Computed values

formula & symmetry & system & theory & result \\
\hline
Pr3Nd2Pt2Bi & Fmm2 & - & r2SCAN meta-GGA & volume 29 Å³ per atom \\
Zr2Al5Ge & Cmmm & (001) facet & DFT (PBEsol) & E_vac − EF 4.0 eV \\
Li2SiTeSe2 & Cmc21 & start: r²SCAN & G₀W₀@r2SCAN & smallest direct quasiparticle gap from G0W0 on top of r2SCAN 3.68 eV; difference between the direct and fundamental band gaps (G0W0 from r2SCAN) 0.15 eV \\
Pd6Pt3AsTe17 & P3m1 & - & r2SCAN meta-GGA & formation enthalpy -0.4 eV/atom \\